1. Ba3Sr4Ge13 [P21/m], (001) surface: DFT-PBEsol specific surface energy 0.28 J/m^2
2. ScHf2Ge3 [Pnma]: DFT (r2SCAN) mean formation energy of a set of vacancies 1.70 eV
3. BaPd [P63/mmc]: DFT-PBEsol B_0 44 GPa
4. CsLu2CuTeSe3 [Cmcm]: an optimally tuned hybrid (PBE-based, with a spin-orbit correction) offset of the lowest direct gap above the band gap, calculated with the optimally tuned hybrid 0.46 eV
5. MgRuS2 [P-3m1], (01-13) surface: DFT (r2SCAN) specific surface energy 1.07 J/m^2
6. Mn3O4 [I41/amd]: hybrid DFT (HSE06) maximum local moment m_max 4.05 Bohr magnetons, μ_0M_s 0.00 T, energy of the lowest non-ferromagnetic order relative to the ferromagnetic state -63 meV per magnetic atom [expt.: ordered moment 3.25 μB (hausmannite, for Mn, 4.7 K, octahedral B' site), saturation magnetisation 0.274 T (body-centred tetragonal, 0 K)]
7. NaCaNd3GeS4 [Cm]: DFT (r2SCAN) (remark: 4f moments left out) total magnetic moment per atom 0.00 μ_B/atom
8. La2TiO5 [Pnma]: DFT (r2SCAN) self-trapped hole level depth 2.23 eV, stabilisation energy of the self-trapped hole relative to the delocalised hole 0.91 eV
9. HgAsP [R3m]: hybrid DFT (HSE06) calculated energy gap 0.87 eV
10. HgAl [P4/nmm]: DFT (r2SCAN) enthalpy of formation 0.18 eV/atom
11. Li2NiAl [F-43m]: DFT (r2SCAN) shear modulus of elasticity 37 GPa, Young's modulus E 95 GPa
12. SrY2Te4 [R-3m]: r2SCAN+rVV10 atomic volume 35.2 Å³/atom
13. Bi2Sc2HfSnO12 [Cmm2]: r2SCAN+rVV10 density 7.28 g/cc, formation energy ΔE_cp relative to the most competing phases 36 meV per atom, cohesive energy per atom 5.61 eV/atom
14. Zr5AgHg2 [P42/mcm]: DFT-PBEsol enthalpy of formation -0.21 eV/atom
15. CsIrAs2Se6 [C2/m]: rev-vdW-DF2 density 4.95 g/cc, formation energy ΔE_cp relative to the most competing phases 216 meV per atom
16. CuAu2TaTe4 [P-42m]: r2SCAN+rVV10 calculated lowest direct bandgap 1.40 eV
17. CaLaSnSbO7 [Imma]: DFT (r2SCAN) B_0 166 GPa
18. Ba2AuAs [Fm-3m]: hybrid DFT (HSE06) calculated lowest direct bandgap 1.24 eV, calculated band gap with SOC 0.87 eV
19. In4AlN5 [C2221]: DFT (r2SCAN) shear modulus of elasticity 66 GPa, Young's modulus E 172 GPa
20. Ni7In2GaN2 [Amm2]: revTPSS total magnetic moment per atom 0.00 μ_B/atom
21. Bi5HgO5(NO3)4F3 [P1]: optB86b-vdW enthalpy of formation -1.00 eV/atom
22. CuHg2Be2InTe6 [C2]: hybrid DFT (HSE06) calculated lowest direct bandgap 1.50 eV
23. Li4GaAl3O8 [R-3m], neutral aluminum-site vacancy: DFT (r2SCAN) net magnetic moment of the vacancy supercell relative to the pristine supercell 3 Bohr magnetons
24. ScTaMn2Ni8 [P-4m2]: DFT (r2SCAN) maximum local moment m_max 3.90 Bohr magnetons, μ_0M_s 0.78 T, abs((N_↑ − N_↓)/(N_↑ + N_↓)) at E_F 38 %, energy of the lowest non-ferromagnetic order relative to the ferromagnetic state 89 meV per magnetic atom